TmFePt₆ (P4/mmm, No. 123)
functional: r²SCAN
formation energy: -0.7 eV per atom

Y₂ZrGeSe₆ (P1̄, No. 2)
functional: r²SCAN+rVV10
formation energy: -1.6 eV per atom

PaNi₂Ir₃ (P6/mmm, No. 191)
functional: r²SCAN
formation energy: -0.5 eV per atom

BaCuScS3 (Cmcm)
functional: r²SCAN
formation energy: -1.9 eV per atom